Task: estimate the DD-PBE0 on HSE06 geometries result for a nearest-neighbor Ti_{Zr}–Y_{Zr} pair in monoclinic zirconia (charge 0, spin 1/2, about C1 symmetry, nucleus: O with 3 Zr at 2.18 to 2.22 Å and 1 O at 2.33 Å, with the most spin) (remark: a lower, rearranged state exists).
Answer: ¹⁷O isotropic hyperfine coupling constant -47.3 MHz, axial component of the ¹⁷O hyperfine tensor, (A∥ − A_iso)/2 -109 MHz, eQV_zz/h at the ¹⁷O nucleus -11.4 MHz and atomic spin population (Voronoi partitioning) 0.695 electrons

Task: estimate the DD-PBE0 on HSE06 geometries result for the point defect Ag_{Al} in sapphire (alumina) (charge 0, spin 1, about C3 symmetry, nucleus: O with 3 Al at 1.84 to 1.99 Å and 1 Ag at 2.13 Å, 2.13 Å from the atom with the most spin, mean of 3 alike).
Answer: ¹⁷O isotropic hyperfine coupling constant -30.9 MHz, axial component of the ¹⁷O hyperfine tensor, (A∥ − A_iso)/2 -16.4 MHz, eQV_zz/h at the ¹⁷O nucleus 2.80 MHz and atomic spin population (Voronoi partitioning) 0.178 electrons

Q: What does PBEsol on HSE06 geometries give for the point defect La_{Hf} in orthorhombic hafnium oxide in Pca2₁ (charge +2, spin 3/2, about C1 symmetry, nucleus: O with 2 Hf at 2.09 to 2.10 Å, 1 O at 2.26 Å and 1 La at 2.44 Å, 4.39 Å from the atom with the most spin) (remark: a lower, rearranged state exists; the ground state is unsure; the defect's images may have set the spin's place; the electron may be partly the host's own)?
A: The ¹⁷O isotropic hyperfine coupling constant is -11.6 MHz, the axial component of the ¹⁷O hyperfine tensor, (A∥ − A_iso)/2 is -19.5 MHz, the eQV_zz/h at the ¹⁷O nucleus is -5.77 MHz and the atomic spin population (Voronoi partitioning) is 0.386 electrons.

Task: estimate the DD-PBE0 on HSE06 geometries result for W on In's site next to Zn on Ga's site in InGaZnO4 in P2/m (Ga and Zn ordered in rows, charge 0, spin 1, on the In site with 6 O at a mean 2.19 Å, about Cs symmetry, nucleus: O with 1 W at 2.03 Å, 1 Zn at 2.05 Å and 2 In at 2.19 to 2.24 Å, 2.03 Å from the atom with the most spin, mean of 2 alike) (remark: sensitive to the k-mesh).
Answer: ¹⁷O isotropic hyperfine coupling constant -1.06 MHz, axial component of the ¹⁷O hyperfine tensor, (A∥ − A_iso)/2 -2.64 MHz, eQV_zz/h at the ¹⁷O nucleus 0.72 MHz and atomic spin population (Voronoi partitioning) 0.049 electrons

Q: What does hybrid DFT (HSE06) give for the point defect Te_{O} in bixbyite indium oxide (charge +1, spin 1/2, about C1 symmetry, nucleus: O with 3 In at 2.18 to 2.22 Å and 1 Te at 2.25 Å, 2.25 Å from the atom with the most spin) (remark: this charge is never the stable one)?
A: The ¹⁷O isotropic hyperfine coupling constant is -155 MHz, the axial component of the ¹⁷O hyperfine tensor, (A∥ − A_iso)/2 is -41.6 MHz, the eQV_zz/h at the ¹⁷O nucleus is -4.23 MHz, the asymmetry parameter of the electric-field-gradient (EFG) tensor is 0.38, the atomic spin population (Voronoi partitioning) is 0.262 electrons and the s-orbital spin population in the atom's PAW sphere is 0.019 electrons.

Task: estimate the DD-PBE0 on HSE06 geometries result for a nearest-neighbor Al_{Si}–Al_{Si} pair in tetragonal hafnium silicate in I4₁/amd (charge -1, spin 1/2, about Cs symmetry, nucleus: O with 1 Al at 1.73 Å and 2 Hf at 2.04 to 2.18 Å, 2.75 Å from the atom with the most spin, mean of 2 alike) (remark: this charge is never the stable one).
Answer: ¹⁷O isotropic hyperfine coupling constant -4.91 MHz, axial component of the ¹⁷O hyperfine tensor, (A∥ − A_iso)/2 -6.41 MHz, eQV_zz/h at the ¹⁷O nucleus -0.92 MHz and atomic spin population (Voronoi partitioning) 0.035 electrons

Task: estimate the DD-PBE0 on HSE06 geometries result for a nearest-neighbor Zn_{Ga}–V_{O} pair in monoclinic gallium oxide (charge 0, spin 1/2, on the O site with 3 Ga at a mean 1.91 Å and the Ga site with 6 O at a mean 2.00 Å, about C1 symmetry, nucleus: O with 3 Ga at 1.84 to 1.95 Å, 1.84 Å from the atom with the most spin) (remark: this charge is never the stable one).
Answer: ¹⁷O isotropic hyperfine coupling constant -47.8 MHz, axial component of the ¹⁷O hyperfine tensor, (A∥ − A_iso)/2 -9.84 MHz, eQV_zz/h at the ¹⁷O nucleus 6.72 MHz and atomic spin population (Voronoi partitioning) 0.060 electrons

Task: estimate the hybrid DFT (HSE06) result for the point defect Bi_{Ti} in anatase titanium dioxide in I4₁/amd (charge 0, spin 1/2, about D2d symmetry, nucleus: O with 3 Ti at 1.88 to 2.04 Å, 4.35 Å from the atom with the most spin, mean of 4 alike) (remark: this charge is never the stable one).
Answer: ¹⁷O isotropic hyperfine coupling constant -5.24 MHz, axial component of the ¹⁷O hyperfine tensor, (A∥ − A_iso)/2 -2.29 MHz, eQV_zz/h at the ¹⁷O nucleus -1.32 MHz, asymmetry parameter of the electric-field-gradient (EFG) tensor 0.75, atomic spin population (Voronoi partitioning) 0.013 electrons and s-orbital spin population in the atom's PAW sphere 0.001 electrons

Q: What does PBEsol on HSE06 geometries give for the point defect Rh_{Hf} in ordered Hf₀.₅Zr₀.₅O₂ in Pc (polar orthorhombic phase, Hf and Zr in alternate (001) planes, charge -2, spin 1/2, about C1 symmetry, nucleus: O with 1 Hf at 2.03 Å and 2 Zr at 2.03 to 2.12 Å, 2.83 Å from the atom with the most spin)?
A: The ¹⁷O isotropic hyperfine coupling constant is -11.5 MHz, the axial component of the ¹⁷O hyperfine tensor, (A∥ − A_iso)/2 is -1.71 MHz, the eQV_zz/h at the ¹⁷O nucleus is 0.85 MHz and the atomic spin population (Voronoi partitioning) is 0.016 electrons.

Task: estimate the PBEsol on HSE06 geometries result for Ga on Ge's site next to Ga on Ge's site in rutile GeO2 in P42/mnm (charge 0, spin 1, about Cs symmetry, nucleus: O with 3 Ge at 1.89 to 1.90 Å, 2.61 Å from the atom with the most spin, mean of 2 alike) (remark: not a gapped ground state in this method).
Answer: ¹⁷O isotropic hyperfine coupling constant -1.43 MHz, axial component of the ¹⁷O hyperfine tensor, (A∥ − A_iso)/2 -3.61 MHz, eQV_zz/h at the ¹⁷O nucleus 7.02 MHz and atomic spin population (Voronoi partitioning) 0.045 electrons

Task: estimate the hybrid DFT (HSE06) result for Si on Y's site next to interstitial H in cubic Y2O3 in Ia-3 (charge +1, spin 1/2, on the Y site with 6 O at a mean 2.28 Å, about C1 symmetry, nucleus: O with 1 Si at 1.67 Å and 3 Y at 2.36 to 2.54 Å, 1.67 Å from the atom with the most spin) (remark: this charge is never the stable one).
Answer: ¹⁷O isotropic hyperfine coupling constant -52.9 MHz, axial component of the ¹⁷O hyperfine tensor, (A∥ − A_iso)/2 -10.4 MHz, eQV_zz/h at the ¹⁷O nucleus -3.07 MHz, asymmetry parameter of the electric-field-gradient (EFG) tensor 0.43, atomic spin population (Voronoi partitioning) 0.065 electrons and s-orbital spin population in the atom's PAW sphere 0.006 electrons

Q: What does PBEsol on HSE06 geometries give for a nearest-neighbor N_{O}–N_{O} pair in magnesium oxide (charge -1, spin 1/2, about D2h symmetry, nucleus: O with 6 Mg at 2.10 to 2.13 Å, 3.01 Å from the atom with the most spin, mean of 2 alike)?
A: The ¹⁷O isotropic hyperfine coupling constant is -6.08 MHz, the axial component of the ¹⁷O hyperfine tensor, (A∥ − A_iso)/2 is -4.09 MHz, the eQV_zz/h at the ¹⁷O nucleus is -0.29 MHz and the atomic spin population (Voronoi partitioning) is 0.025 electrons.

Q: What does PBEsol on HSE06 geometries give for a nearest-neighbor Ag_{Zn}–V_{O} pair in zinc oxide (charge +2, spin 1/2, about Cs symmetry, nucleus: O with 4 Zn at 1.96 to 1.97 Å, 5.19 Å from the atom with the most spin)?
A: The ¹⁷O isotropic hyperfine coupling constant is -2.68 MHz, the axial component of the ¹⁷O hyperfine tensor, (A∥ − A_iso)/2 is -3.05 MHz, the eQV_zz/h at the ¹⁷O nucleus is -0.70 MHz and the atomic spin population (Voronoi partitioning) is 0.018 electrons.

Task: estimate the DD-PBE0 on HSE06 geometries result for a nearest-neighbor S_{O}–Cuᵢ pair in low quartz (silica) (charge 0, spin 1/2, about C1 symmetry, nucleus: O with 2 Si at 1.62 Å, 3.21 Å from the atom with the most spin) (remark: this charge is never the stable one).
Answer: ¹⁷O isotropic hyperfine coupling constant -7.28 MHz, axial component of the ¹⁷O hyperfine tensor, (A∥ − A_iso)/2 -0.68 MHz, eQV_zz/h at the ¹⁷O nucleus -5.23 MHz and atomic spin population (Voronoi partitioning) 0.010 electrons

Q: What does hybrid DFT (HSE06) give for the point defect Al_{Si} in zircon-type ZrSiO₄ (charge 0, spin 1/2, about Cs symmetry, nucleus: O with 1 Al at 1.82 Å and 2 Zr at 2.22 to 2.36 Å, with the most spin) (remark: a lower, rearranged state exists)?
A: The ¹⁷O isotropic hyperfine coupling constant is -47.1 MHz, the axial component of the ¹⁷O hyperfine tensor, (A∥ − A_iso)/2 is -126 MHz, the eQV_zz/h at the ¹⁷O nucleus is -14.6 MHz, the asymmetry parameter of the electric-field-gradient (EFG) tensor is 0.17, the atomic spin population (Voronoi partitioning) is 0.853 electrons and the s-orbital spin population in the atom's PAW sphere is 0.012 electrons.